Computed values

When Nb₅Zr [P2/m, no. 10] (+0.75% uniaxial strain along [010]) is calculated with DFT-r2SCAN, the electronic DOS in a window of about ±0.2 eV centered on the Fermi energy is 1.401 states/eV per atom.
We ran DFT (LDA) on Zr₄HfCN₄ [R3̄m, no. 166] (+2% biaxial strain in the (11-20) plane) and found that its electronic DOS in a window of about ±0.2 eV centered on the Fermi energy is 0.302 states/eV per atom, its strain-induced change in total energy is 15.18 meV atom⁻¹ and its half-trace of the in-plane stress tensor (compression negative) is 10.31 GPa.